Formula & Symmetry & Functional & Remark & Formation energy per atom [eV atom⁻¹] \\
\hline
TaSn$_2$S$_6$ & C2/m & MS-PBEl & doubtful: it includes the strain energy of another functional's geometry & -0.5 \\
NaRuBi$_2$O$_6$ & R3 & SevenNet-l3i5 (machine-learned potential) & - & -1.2 \\
AgCd2InS4 & Cm & PBEsol+D3(BJ) & - & -0.6 \\
CoCu$_6$ & R$\bar{3}$ & DFT-r2SCAN & - & 0.1 \\
ordered Cs$_{1.5}$Na$_{1.5}$P & P3m1 & SG4 & - & -0.2 \\
BeCuGaSe3 & Cc & DFT-PBEsol & doubtful: it relaxed to a cell whose proportions differ from the given one's by over 8% & -0.6 \\
LaOs$_2$Ga$_2$C & P4/mmm & r2SCAN+SOC & - & -0.3 \\
Fe4P5O13 & P-1 & mBEEF & not the ground state; doubtful: it includes the strain energy of another functional's geometry & -1.7 \\
La6Co2Pd & P-31c & MACE-MPA-0 (machine-learned potential) & - & -0.2 \\
Zn$_3$SnO & Pm$\bar{3}$m & AM05 & doubtful: it includes the strain energy of another functional's geometry & -0.1 \\
Nb$_{10}$Pb$_7$ & P$\bar{3}$1m & DFT-PBEsol & - & 0.3 \\
NbWB$_2$ & Amm2 & RPA@r2SCAN & - & -0.6 \\
Tl4SeS & R-3m & DFT-PBEsol & - & -0.3 \\
Co3Se2 & Cmcm & DFT-PBEsol & - & -0.1 \\
CoV$_3$Ge$_2$ & P3m1 & PET-OMat-S (machine-learned potential) & - & -0.2 \\
TlPbBr$_3$ & Pnma & PET-MAD-S 1.6 (machine-learned potential) & - & -1.2 \\